DFT results

compound & space group & system & theory & remark & result \\
\hline
YScTi & I4mm, tetragonal & - & rVV10 & - & electronic density of states near the Fermi level (within about 0.2 eV) 1.637 states/eV per atom; avg. Fermi velocity v$_F$ 2.246 10⁵ m/s \\
La$_2$NiGa & Amm2, orthorhombic & - & PBEsol & - & electronic density of states near the Fermi level (within about 0.2 eV) 1.013 states/eV per atom; avg. Fermi velocity v$_F$ 2.719 10⁵ m/s; polarization-averaged intraband plasma energy 3.399 eV; orientation-averaged ρλ product 14.60 10⁻¹⁶ Ω m² \\
LaZr$_2$Ir$_2$ & I4/mmm, tetragonal & - & PBEsol & - & electronic density of states near the Fermi level (within about 0.2 eV) 0.726 states/eV per atom; VRH shear modulus G 32.97 GPa; modulus of elasticity (Hill average) 91.52 GPa; c$_{11}$ 190.3 GPa; c$_{12}$ 108.3 GPa; c$_{13}$ 112.0 GPa \\
PdInBi & P6$_3$mc, hexagonal & - & r²SCAN & - & electronic density of states near the Fermi level (within about 0.2 eV) 0.477 states/eV per atom \\
Mn$_2$InP$_2$ & Cmmm, orthorhombic & - & BEEF-vdW & not the ground state & electronic density of states near the Fermi level (within about 0.2 eV) 0.708 states/eV per atom; spin polarization near E$_F$ 26.80 %; largest local magnetic moment (spin contribution) 1.990 μ_B \\
Sn$_7$C & P$\bar{4}$3m, cubic & [001], [110] shear strain component = +1.5% & r²SCAN+rVV10 & - & electronic density of states near the Fermi level (within about 0.2 eV) 0.281 states/eV per atom; strain-induced change in total energy 0.502 meV atom⁻¹; shearing stress (τ) 0.376 GPa \\
PdSiTe & F$\bar{4}$3m, cubic & - & HSE06 & - & electronic density of states near the Fermi level (within about 0.2 eV) 0.111 states/eV per atom; VRH shear modulus G 10.98 GPa; modulus of elasticity (Hill average) 31.73 GPa; c$_{11}$ 129.7 GPa; c$_{12}$ 79.09 GPa; c$_{44}$ 5.79 GPa \\
NiGaO3 & P63/mmc & - & PBEsol+SOC & - & electronic density of states near the Fermi level (within about 0.2 eV) 0.257 states/eV per atom; largest local magnetic moment (spin contribution) 0.743 μ_B; maximum absolute site-resolved orbital moment m$_{orb}$ 0.071 μ_B \\
La2AuCu & Pm & - & PBEsol & - & electronic density of states near the Fermi level (within about 0.2 eV) 0.889 states/eV per atom; avg. Fermi velocity v$_F$ 2.867 10⁵ m/s; VRH shear modulus G 12.16 GPa; modulus of elasticity (Hill average) 34.21 GPa; polarization-averaged intraband plasma energy 3.227 eV; orientation-averaged ρλ product 17.64 10⁻¹⁶ Ω m² \\
MoPdZn$_2$ & P4/mmm, tetragonal & - & r²SCAN+SOC & - & electronic density of states near the Fermi level (within about 0.2 eV) 0.468 states/eV per atom; avg. Fermi velocity v$_F$ 5.748 10⁵ m/s \\
CoPt$_3$Al$_4$ & R3, rhombohedral & at 3 GPa & r²SCAN+rVV10 & - & electronic density of states near the Fermi level (within about 0.2 eV) 0.573 states/eV per atom \\
WCo$_2$Ni & P4/mmm, tetragonal & cell parameters taken from TiCo$_2$Ni & r²SCAN & - & electronic density of states near the Fermi level (within about 0.2 eV) 1.123 states/eV per atom; avg. Fermi velocity v$_F$ 2.087 10⁵ m/s; spin polarization near E$_F$ 28.77 %; largest local magnetic moment (spin contribution) 0.582 μ_B \\
Zr$_6$PdSb & Pm$\bar{3}$, cubic & - & r²SCAN-L & - & electronic density of states near the Fermi level (within about 0.2 eV) 0.863 states/eV per atom \\
InGa$_3$N$_3$As & Cm, monoclinic & under biaxial strain of +3% in the (010) plane, other dimensions fixed & PBEsol & - & electronic density of states near the Fermi level (within about 0.2 eV) 0.093 states/eV per atom; strain-induced change in total energy 23.23 meV atom⁻¹; average of the two in-plane principal stresses (tension taken as positive) 7.818 GPa \\
Ti$_3$Mo & P4/nmm, tetragonal & - & HSE06 & doubtful & electronic density of states near the Fermi level (within about 0.2 eV) 1.191 states/eV per atom \\
TiF & R$\bar{3}$m, rhombohedral & ε$_{biax}$ = -1% in the (0001) plane & r²SCAN+D3(BJ) & - & electronic density of states near the Fermi level (within about 0.2 eV) 0.316 states/eV per atom; avg. Fermi velocity v$_F$ 1.784 10⁵ m/s; strain-induced change in total energy 2.258 meV atom⁻¹; average of the two in-plane principal stresses (tension taken as positive) -2.857 GPa \\
LiIn$_2$BiS$_2$ & I$\bar{4}$m2, tetragonal & - & GAM & - & electronic density of states near the Fermi level (within about 0.2 eV) 0.199 states/eV per atom \\
VRuRhPt & Pmmm, orthorhombic & - & r²SCAN+SOC & - & electronic density of states near the Fermi level (within about 0.2 eV) 0.538 states/eV per atom; avg. Fermi velocity v$_F$ 4.890 10⁵ m/s \\
famatinite-type Cu$_3$AsSe$_4$ & - & - & MS-B86bl & - & electronic density of states near the Fermi level (within about 0.2 eV) 0.261 states/eV per atom \\
φ-AgIn2 & I4/mcm & at 0.5 GPa & PBEsol & - & electronic density of states near the Fermi level (within about 0.2 eV) 0.389 states/eV per atom \\
NbNi$_2$ & Cmcm, orthorhombic & - & HSE06 & - & electronic density of states near the Fermi level (within about 0.2 eV) 0.370 states/eV per atom \\
Ta4GeSiN2 & P-6m2 & - & r²SCAN & - & electronic density of states near the Fermi level (within about 0.2 eV) 0.392 states/eV per atom \\
AlZn & I4$_1$/amd, tetragonal & - & LDA & - & electronic density of states near the Fermi level (within about 0.2 eV) 0.300 states/eV per atom; avg. Fermi velocity v$_F$ 15.28 10⁵ m/s \\
AuGa2AlSb4 & C2/m & - & r²SCAN & - & electronic density of states near the Fermi level (within about 0.2 eV) 0.477 states/eV per atom \\